Computed values

Compound, Case, Functional, Remark, Result
α-cristobalite SiO2(101) slab with 4.9 single Si–OH groups per square nanometer of surface, "reaction Mg-O-H* + InMe3 → Mg-O-InMe2* + CH4 (next cycle's ligand exchange; following O-H* + MgCp2 → O-Mg(C5H5)* + CpH and then O-Mg(C5H5)* + H2O → O-Mg(OH)* + CpH; the grafted Mg is bonded to two O and one OH of the surface), slab area 1.63 nm² per cell", HSE06-D3(BJ)//r2SCAN+rVV10, not checked against measurements; the reference surface relaxed to a lower form; the starting fragment isn't quite the equation's, "initial-state adsorption energy ΔE_ads (negative if energetically favourable) -1.17 eV; final-state energy with the by-product desorbed, referenced to the isolated reactants -2.20 eV; ΔE_rxn from separated reactants to products still adsorbed on the surface -2.29 eV; ΔE for desorption of the volatile product 0.10 eV"
"Ge(100)-(2×1), with one H on each dimer atom", "etch step (*Ge)2(*GeH)Ge• + CF3I(g) → (*Ge)2(*GeH)GeI + CF3(g) (the dangling bond taking I from CF3I), 1.28 nm² cell", RPBE//r2SCAN+rVV10, not checked against measurements, binding energy of the reactant to the surface (negative if bound) -0.05 eV; ΣE(isolated products) − ΣE(isolated reactants) -0.14 eV; E(adsorbed products) − E(separated reactants) -0.12 eV; energy required to desorb the volatile reaction product -0.02 eV
"Si(100)-(2×1), with one H on each dimer atom", "reaction Si-H* + BMe3 → Si-BMe2* + CH4 (ligand exchange on a hydrogen-ended surface), 1.18 nm² cell", HSE06-D3(BJ)//r2SCAN+rVV10 with a CCSD(T) cluster correction, not checked against measurements, "initial-state adsorption energy ΔE_ads (negative if energetically favourable) -0.34 eV; final-state energy with the by-product desorbed, referenced to the isolated reactants -0.23 eV; ΔE_rxn from separated reactants to products still adsorbed on the surface -0.38 eV; ΔE for desorption of the volatile product 0.15 eV"